RPA+rSE@PBEsol//r2SCAN+rVV10 run on SiMe3(NMe2) adsorbed on α-cristobalite SiO2(101) with 4.9 Si-CH3 per nm², coverage 0.61 per nm², intact (remark: not checked against measurements) finished: E_ads (negative for stable adsorption) = -0.40 eV
harmonic transition-state theory on r2SCAN+rVV10//rev-vdW-DF2 run on the reaction AlH3I* → AlH3* + I* on Al-terminated Al3Ti(110) (remark: the same calculation in rev-vdW-DF2 missed its lab check on barriers) finished: base-10 logarithm of the forward reaction rate constant in s⁻¹ at 200 °C = 9.2, base-10 logarithm of the forward reaction rate constant in s⁻¹ at 300 °C = 9.8, base-10 logarithm of the forward reaction rate constant in s⁻¹ at 400 °C = 10.1, common logarithm of the rate constant of the back reaction in s⁻¹ per site, at 300 °C and unit coverages = 9.9
r2SCAN ΔSCF on r2SCAN+rVV10 geometries run on bare Mo(110) slab, N atom (in C8H24N4Ta; bonded to 2 C and Ta) of the adsorbed product of the step Ta(NMe2)5 → Ta(NMe2)4* + NMe2*, coverage 0.89 per nm² (remark: not checked against measurements; the product may have lower forms) finished: initial-state part of the N 1s shift (relative to N bonded to 2 C and Ta in gaseous Ta(NMe2)5, the mean over its unlike such atoms, after adding the adsorbate-free surface's work function) = 2.06 eV
PBEsol on r2SCAN+rVV10 geometries run on vacuum-separated HfO2 (011) slab containing 8 cation layers and constructed from the monoclinic structure (space group P21/c), with 2 × (O replaced by 2 F) on each face per 37 Å² cell (remark: not checked against measurements) finished: surface energy per unit area (mean of both faces, relative to the crystal and free HF and H2O at 0 K) = -0.4 J/m^2, relative energy ΔE with the bulk m-phase (P21/c) and isolated HF and H2O at 0 K as reference states = -115.7 meV per cation, E_sub per substitution of 2 F for one O on the pristine slab, using HF and producing H2O (negative when energetically favoured) = -2.364 eV, magnitude of the vacuum-level offset between the two faces = 0.00 eV
LDA on r2SCAN geometries run on C in Fd-3m, 1/6[11-2](111) slip, in the glide set, with 10×10²⁰ free holes per cm³ (remark: not checked against measurements) finished: γus (normal relaxation only) = 5252 mJ/m², GSFE at full slip (normal relaxation only) = 261 mJ/m²
RPBE//rev-vdW-DF2 run on H atom transfer from adsorbed CNH2 to the Si-terminated Mo3Si(110) surface, leaving CNH* finished: energy barrier for the surface reaction from the adsorbed initial state = 1.13 eV
HSE06 on r2SCAN+rVV10 geometries run on Ca/W co-substituted Hf0.5Zr0.5O2 (monoclinic, P21/c) with cation fractions of 6.25% and 6.25%, respectively, stress-free, one quasi-random Hf14Zr14Ca2W2O64 cell (remark: not checked against measurements) finished: highest occupied electronic level measured from that of the polar Pca2_1 structure, with energies lined up at the anions = 0.01 eV, ΔE_CBM vs polar Pca21 phase (anion alignment) = -0.10 eV
LAK on r2SCAN geometries run on amorphous In-Zn oxide (In:Zn = 2:1), In atom (bonded to 5 O; 2.02 Å from the defect) at an O vacancy (charge +2; the missing O was bonded to 4 In; nearest metals In at 2.0 Å, In at 2.1 Å, In at 2.3 Å, In at 2.6 Å and In at 3.4 Å) (remark: such values missed their lab check, which had only other elements; a learned potential made the glass) finished: ¹¹⁵In quadrupolar coupling constant C_Q = 245 MHz
PBEsol + harmonic transition-state theory on rescaled r2SCAN geometries and vibrations run on Ti2CN in I41/amd, hydrogen interstitial migration, no tunneling, in the fastest direction, along [001] (remark: not checked against measurements; most of the impurity would be trapped at vacancies, so a measured diffusivity would be lower) finished: log10 of the diffusion coefficient in m²/s at 100 °C = -11.6, log10 of the diffusion coefficient in m²/s at 400 °C = -9.3, log10 of the diffusion coefficient in m²/s at 800 °C = -8.2, Arrhenius activation energy Ea of diffusion at 400 °C = 0.38 eV, log₁₀[D₀/(m² s⁻¹)] at 400 °C = -6.4
r2SCAN on HSE06 geometries run on Si, gold–carbon complex (AuSi–CSi), charge 0, spin 1/2, about Cs symmetry, nucleus: Si with 4 Si at 2.35 to 2.38 Å, 5.86 Å from the atom with the most spin, mean of 2 alike finished: N↑ − N↓ in the atom's Voronoi cell = 0.033 electrons
r2SCAN run on amorphous In-Ga-Zn-O (In:Ga:Zn = 1:3:2), 14 O atoms (those within 4 Å of the defect) at an O vacancy holding one H (charge -1; as H on metal; the missing O was bonded to 2 In and 1 Ga; nearest metals Ga at 1.8 Å, In at 1.8 Å, In at 2.0 Å, Ga at 3.2 Å and Ga at 3.2 Å) (remark: not checked against measurements; a learned potential made the glass; it may ionize in a larger cell; metals trap two of the electrons, and in HSE06 such forms are almost never as stable as charge +1; without the cell's charged background, about 0.2 eV higher per unit of positive charge) finished: average initial-state O 1s BE shift vs. the same atoms in the defect-free cell = -0.08 eV
HSE06 on r2SCAN+rVV10 geometries run on substrate-free film of 5 cation planes cut parallel to (210) from a halite-type MgO crystal (Fm-3m), bare (remark: not checked against measurements; the k-mesh can miss a band edge) finished: electron affinity measured from the bulk EC to the mean of the two surface vacuum levels = -0.69 eV
r2SCAN run on Sn-substituted Si3Ge (P-4m2, 3.12% of Ge atoms replaced, dopant density 3.8×10²⁰ cm⁻³), ordered alloy, periodic array of neutral dopants, at the undoped r2SCAN lattice, no spin-orbit coupling (remark: not checked against measurements) finished: conduction electron group velocity as a fraction of the undoped band's at the filling level for one electron per dopant atom, corrected for folding by the dopant superlattice = 1, spectral weight of the unfolded conduction band at the level corresponding to one electron per dopant = 99 %, contribution of tin orbitals to the conduction band at the hypothetical Fermi surface for one electron per dopant = 1.3 %, CB weight on replaced host atom (undoped, at EF for n = N_dopant) = 1.3 %
PBE0-D3(BJ)//ωB97X-D3(BJ) run on the gas-phase dissociative electron attachment e⁻ + Nb(NtBu)H3 → NbH3⁻ + NtBu (remark: not checked against measurements; the double hybrid and the other functionals disagree) finished: thermochemical threshold at 0 K = 4.39 eV
LAK on r2SCAN geometries run on a-In-Zn-O (cation ratio In:Zn = 1:2), O atom (neighbours Zn at 1.99 Å (which has 4 O), Zn at 2.01 Å (4 O), Zn at 2.02 Å (4 O), In at 2.05 Å (5 O); 2.55 Å from the defect) at an O vacancy (charge +1; the missing O was bonded to 2 In and 1 Zn; nearest metals Zn at 1.7 Å, In at 2.1 Å, In at 2.1 Å, Zn at 2.9 Å and Zn at 3.2 Å) (remark: not checked against measurements; a learned potential made the glass; this form is never the stable one in HSE06) finished: Fermi contact coupling A_iso of ¹⁷O = -26.8 MHz, principal value of A(¹⁷O) with the smallest magnitude = -17.8 MHz, ¹⁷O HFC tensor principal value of intermediate magnitude = -18.3 MHz, largest-magnitude principal component of the oxygen-17 hyperfine interaction = -44.3 MHz
B2GP-PLYP-D3(BJ)//ωB97X-D3(BJ) run on C2H5 + H channel of gas-phase C2H6 dissociation, parent molecule: ethane (remark: not checked against measurements) finished: BDE at 0 K = 4.19 eV
PBE0-D3(BJ)/SMD//B3LYP-D4 with 12 explicit outer waters run on reaction [Fe(H2O)6]³⁺ + C2H3N3 ⇌ [Fe(C2H3N3)(H2O)5]³⁺ + H2O in aqueous solution, ligand, in any protonation state: 1,2,4-triazole (remark: the same calculation in ωB97M-V/SMD missed its lab check; the method's mean absolute error on like measurements is 2.2 log units) finished: log stability constant (log₁₀ K) at 25 °C = 0.4
rev-vdW-DF2 run on AlH2Cl adsorbed on W(110) (remark: this method missed its lab check; some starts fell apart, so it may be short-lived) finished: adsorption energy (negative values indicate binding) = -3.38 eV, formation energy referenced to solid Al and gas-phase HCl and H2 = -3.56 eV
HSE06 (relaxed in HSE06) run on N on O's site in amorphous In-Ga oxide (In:Ga = 3:1), at an O site originally bonded to Ga at 1.97 Å, In at 2.12 Å, In at 2.19 Å, In at 2.32 Å, Fermi level at the conduction band minimum, against ½N2 and ½O2 (remark: a learned potential made the glass; not checked against measurements, and a related check on crystals missed; one site in one model) finished: defect formation energy E^f[X^q] for q = +1 = 5.28 eV, defect formation energy E^f[X^q] for q = 0 = 4.92 eV, defect formation energy E^f[X^q] for q = -1 = 4.60 eV
optB88-vdW//rev-vdW-DF2 run on surface reaction AlBrI3* → AlI3* + Br* on the Al-terminated γ-TiAl(110) surface (remark: the same calculation in rev-vdW-DF2 missed its lab check; a reactant or product has no intact minimum) finished: energy barrier for the surface reaction from the adsorbed initial state = 0.46 eV
r2SCAN run on V in Im-3m, hydrogen interstitial migration, at the highest saddle for diffusion in three dimensions, H next to 5 V (remark: run without spin, though r2SCAN would give the crystal moments; rough, from a coarse k-mesh) finished: relaxation volume = 2.6 Å3
r2SCAN run on amorphous InGaZnO4, Ga atom (neighbours O at 1.81, 1.83, 1.86 and 1.90 Å; nearest metal Zn at 2.93 Å; 3.64 Å from the defect) at interstitial H (charge +1; as a hydroxyl; nearest metals In at 2.6 Å, In at 2.7 Å, Ga at 3.0 Å, Ga at 3.0 Å and Zn at 3.4 Å) (remark: such values missed their lab check; a learned potential made the glass; the sign means little, as η is near 1) finished: ⁷¹Ga quadrupole coupling C_Q (eQV_zz/h) = 14.0 MHz, EFG asymmetry parameter η = 0.94
scalar-relativistic ωB97M-V run on an isolated pair of neutral Ne and K atoms, lowest electronic state found, relative to the separate atoms (remark: not checked against measurements) finished: interatomic potential at 1.5 Å = 8.375 eV, interatomic potential at 1.6 Å = 5.635 eV, interatomic potential at 1.8 Å = 2.505 eV, interatomic potential at 2 Å = 1.107 eV, interatomic potential at 2.2 Å = 0.501 eV, interatomic potential at 2.4 Å = 0.243 eV
RPBE//r2SCAN+rVV10 run on fluorinated rutile SnO2(110), with 9.3 F per nm², reaction Sn* + 4 F* + 4 Hhfac(g) → Sn vacancy + Sn(hfac)4(g) + 4 HF(g) at a top Sn atom (originally bonded to 5 O and 1 F), 1.29 nm² cell (remark: r2SCAN+rVV10 missed its lab check on which materials etch; sensitive to the slab's thickness; the last uptake includes an O atom's return to its site) finished: overall ΔE per removed atom = 4.24 eV
transition-state theory on r2SCAN+rVV10 run on Ir(111) (clean surface), MoO2Cl2 adsorbed, 1.02 nm² cell, gas at 10 Pa (remark: the adsorbed molecule has a nearly broken bond) finished: log10(equilibrium coverage) of the molecularly adsorbed species at 250 °C, as a fraction of sites and with reactions neglected = 0.0
r2SCAN + spin-orbit coupling run on Li2AgAl in F-43m, r2SCAN structure finished: ballistic conductance per unit area across the (001) plane = 0.848 ×10¹⁵ S/m², ballistic conductance per unit area across the (110) plane = 0.826 ×10¹⁵ S/m², ballistic conductance per unit area across the (111) plane = 0.854 ×10¹⁵ S/m²
LAK + Landauer transport run on antiphase boundary on (1 0 0) with displacement vector 1/3[0 0 1] in C11b WSi2 (remark: the same calculation in r2SCAN missed its lab check on pure metals' clean boundaries; sensitive to the cell, as the crystal has few channels) finished: specific resistance = 8.00 fΩ m², electron reflection coefficient R (mean) = 50.3 %, Landauer conductance divided by cross-sectional area = 0.06285 ×10¹⁵ S/m²
HSE06 ΔSCF on r2SCAN geometries run on baddeleyite (ZrO2), chlorine-on-oxygen substitution (ClO), charge +1, on the O site with 3 Zr at 2.05 to 2.16 Å, atom: O with 4 Zr at 2.05 to 2.29 Å, 4.4 Å from the defect (remark: such values missed their lab check) finished: O 1s BE shift referenced to the same crystallographic site in the pristine host = 0.57 eV, O 1s core-level shift with respect to the site-averaged pristine bulk value = 0.82 eV
transition-state theory on ωB97M(2)//ωB97M-V run on gas-phase reaction Zr(MeCp)2Me(OMe) + NH3 → Zr(MeCp)2Me(NH2) + MeOH (remark: not checked against measurements; the saddle lies below the separated products; the barrier from the reactants' complex may be much higher) finished: log10 of the effective first-order rate constant in s⁻¹ for 100 Pa of coreactant at 200 °C = -6.3, log10 of the effective first-order rate constant in s⁻¹ for 100 Pa of coreactant at 300 °C = -5.0, log10 of the effective first-order rate constant in s⁻¹ for 100 Pa of coreactant at 400 °C = -4.0
r2SCAN run on amorphous In-Ga-Zn-O (In:Ga:Zn = 10:1:1), In atom (bonded to 7 O; to 6 O without the defect; 3.90 Å from the defect) at an O vacancy holding one H (charge -1; as H on metal; the missing O was bonded to 3 In; nearest metals In at 2.1 Å, In at 2.2 Å, In at 2.4 Å, Ga at 2.9 Å and In at 3.5 Å) (remark: not checked against measurements; a learned potential made the glass; it may ionize in a larger cell; metals trap two of the electrons, and in HSE06 such forms are almost never as stable as charge +1; includes a lasting rearrangement of the glass; without the cell's charged background, about 0.2 eV higher per unit of positive charge; with the core hole its sign may differ) finished: initial-state ΔBE(In 1s) vs. the In mean in the defect-free film = -0.13 eV, initial-state contribution to the In 1s binding energy shift, referenced to the same atom with no defect present = 0.05 eV
RPBE + transition-state theory with r2SCAN vibrations run on Ni5Al3 in Cmmm, stoichiometric crystal, with the a axis shorter than b (remark: the same calculation in r2SCAN missed its lab check on diffusion in compounds; a lower path may exist) finished: diffusion activation energy Q in the b direction at 300 °C for net transport of entire formula units (not tracer diffusion) = 3.28 eV, log10 of the mass-transport (not tracer) diffusion coefficient of whole formula units in cm²/s at 100 °C along the b axis = -43.6, log10 of the mass-transport (not tracer) diffusion coefficient of whole formula units in cm²/s at 300 °C along the b axis = -28.1, log10 of the mass-transport (not tracer) diffusion coefficient of whole formula units in cm²/s at 400 °C along the b axis = -23.9
HSE06 (partly with r2SCAN force constants) + T-matrix and Boltzmann transport run on GaP, silicon-on-gallium substitution (SiGa), charge +1, no free-carrier scattering (remark: the same calculation in r2SCAN missed its lab check on dopants that give free carriers; the defect's scattering is probably a little low) finished: κph (T = 300 K, n_def = 1 × 10¹⁷ cm⁻³) = 114 W m-1 K-1, phonon thermal conductivity at 300 K and a defect density of 1 × 10¹⁸ cm⁻³ = 113 W m-1 K-1, κ_lat(300 K) at a defect concentration of 1×10¹⁹ cm⁻³ = 108 W m-1 K-1, κph (T = 300 K, N_def = 1 × 10²⁰ cm⁻³) = 77.4 W m-1 K-1, 300 K lattice thermal conductivity at a defect density of 1E21 cm-3 = 32.8 W m-1 K-1